Computed values

K2CdPb (Cmcm) by r2SCAN shifted to the HSE06 gap+SOC → calculated onset above band gap 0.21 eV, onset of direct absorption at 10 per μm 1.18 eV, direct absorption at 589 nm 69 per μm, efficiency of an ideal solar cell 0.5 μm thick by direct absorption 6.2 %
Si$_2$HI (#4) by r2SCAN+rVV10 shifted to the HSE06 gap → calculated onset above band gap 0.48 eV, onset of direct absorption at 10 per μm 3.48 eV, direct absorption at 589 nm 0.80 per μm, efficiency of an ideal solar cell 0.5 μm thick by direct absorption 16.3 %